First-principles data

compound  symmetry  case  functional  remark  result
hexagonal Hf2ZnC  P6_3/mmc  -  DFT-PBEsol  -  calculated band gap Eg 0.0 eV
tetragonal Na2ZnSiTe4  I-4  -  DFT-PBEsol  -  hole eff. mass (directional harmonic avg.) 0.389 m_0; C11 46.23 GPa; C12 21.30 GPa; C13 20.45 GPa; C33 17.97 GPa
rhombohedral InCu2Sb  R-3m  -  DFT-r2SCAN  -  E_f 0.2 eV per atom
rhombohedral InGa5AlSb7  R3m  -  DFT-PBEsol  without LO-TO splitting  highest phonon wavenumber at q = 0 (without LO–TO splitting) 316 cm^-1
tetragonal Sr2CaZn3  P4/mmm  -  BLYP  -  density of states N(E) averaged over approximately EF ± 0.2 eV 0.656 states/eV per atom
Al4GeSb2Te  I-42m  -  DFT-HSE06  -  E_f -0.3 eV per atom
orthorhombic CoTeI  Pmmn  under uniaxial strain of +2.4% in the [100] direction  r2SCAN+rVV10  -  density of states N(E) averaged over approximately EF ± 0.2 eV 0.336 states/eV per atom; E_strain 5.417 meV/atom; uniaxial stress (tension positive) 2.767 GPa
Ge3TiO8  P2/m  on the lattice of Ge3SiO8  DFT-r2SCAN  -  mean NN distance 1.853 Å; mean bond length between the Ti site and its 6 nearest neighbours 1.906 Å
Y2Lu2O  P4/mmm  -  DFT-PBEsol  -  density of states N(E) averaged over approximately EF ± 0.2 eV 1.060 states/eV per atom; orientationally averaged unscreened plasma frequency 3.538 eV; ωp (basal plane) 3.578 eV; ħω_p,c 3.455 eV; mean ρ0 × λ over crystal directions 13.05 10⁻¹⁶ Ω m²; bulk resistivity × MFP, basal plane 13.15 10⁻¹⁶ Ω m²
hexagonal TiTaCu2  P-6m2  -  PET-OMAD-S (machine-learned potential)  -  lowest zone-center optical phonon frequency (negative if imaginary) 63.93 cm^-1
SrAu2GeSn  Imm2  -  DFT-r2SCAN  without LO-TO splitting  highest phonon wavenumber at q = 0 (without LO–TO splitting) 214 cm^-1
monoclinic In2Ge  C2/m  -  HSEsol  -  lowest zone-center optical phonon frequency (negative if imaginary) 26.65 cm^-1
tetragonal HfZrMo2Ge2  I4mm  -  DFT-PBEsol  -  density of states N(E) averaged over approximately EF ± 0.2 eV 0.556 states/eV per atom; isotropic shear modulus μ (Hill approximation) 47.27 GPa; VRH-averaged elastic modulus E 130.0 GPa; C11 186.7 GPa; C12 175.9 GPa; C13 134.0 GPa
HfWSi  Pnma  -  HISS  -  calculated band gap Eg 0.0 eV
CuAgCdSnS4  I-4  -  DFT-r2SCAN  -  hole eff. mass (directional harmonic avg.) 0.239 m_0; maximum zone-centre phonon frequency ω_max of the modelled cell 335.2 cm^-1; enthalpy of mixing ΔH_mix from the I-42m end members Cu2CdSnS4 and Ag2CdSnS4 -1.461 meV/atom
monoclinic MgCdZn2Se2S2  C2  -  DFT-PBEsol  -  effective mass of electrons 0.14 m_0
cubic Zn3IrSn8  Pm-3m  -  vdW-DF3-opt1  -  density of states N(E) averaged over approximately EF ± 0.4 eV 0.507 states/eV per atom
trigonal ScGaAl2N4  P3m1  -  DFT-r2SCAN  -  hole eff. mass (directional harmonic avg.) 0.841 m_0
trigonal AgTlGeF6  P312  -  SevenNet-0 (machine-learned potential)  without LO-TO splitting  highest phonon wavenumber at q = 0 (without LO–TO splitting) 535 cm^-1
trigonal HfAs2O6F2  P-3m1  -  r2SCAN+D3(BJ)  -  atomic volume 15 Å³ per atom
hexagonal Sc3Sn  P6_3/mmc  -  CHGNet 0.3.0 (machine-learned potential)  -  lowest zone-center optical phonon frequency (negative if imaginary) 60.88 cm^-1
WMoRu2  I4/mmm  -  DFT (LDA)  -  atomic volume 14 Å³ per atom
C16 Zr2Ni  -  -  DFT-PBEsol  -  density of states N(E) averaged over approximately EF ± 0.2 eV 1.035 states/eV per atom
hexagonal CaYPd4Ga2  P-6m2  -  DFT-r2SCAN  -  ab-plane electron-phonon resistivity at 300 K 12.80 uOhm cm; phonon contribution to the c-axis resistivity at 300 K 26.45 uOhm cm; λep 0.369; electronic mean free path at T = 300 K 8.364 nm
tetragonal LiCuAl2S4  I-4  -  GW (G0W0 from r2SCAN)  -  calculated band gap Eg 3.4 eV
Au3InSb2  I4/mmm  -  r2SCAN+D4  -  density of states N(E) averaged over approximately EF ± 0.2 eV 0.389 states/eV per atom
hexagonal La2Ni3Ge  P-6m2  -  DFT-HSE06  -  density of states N(E) averaged over approximately EF ± 0.2 eV 0.430 states/eV per atom
orthorhombic Be2PN3  Cmc2_1  -  DFT-HSE06  -  calculated smallest direct gap 6.483 eV
Rb2CaCl2I2  I4/mmm  +2% biaxial strain in the (001) plane  DFT-PBEsol  -  E_strain 4.235 meV/atom; average in-plane normal stress (+ tensile, − compressive) 0.869 GPa
tetragonal Y3AuZn2  P4/mmm  -  HISS  -  lowest zone-center optical phonon frequency (negative if imaginary) 66.26 cm^-1
monoclinic CoAgTe4  P2/m  external pressure of 1.5 GPa  BLYP  -  density of states N(E) averaged over approximately EF ± 0.2 eV 0.484 states/eV per atom
YGaF6  Fm-3m  -  DFT-HSE06  -  calculated smallest direct gap 9.024 eV